triclinic SrMn3InAl7Te16 (space group P1) by r²SCAN -> shear modulus 13 GPa, Young's modulus 33 GPa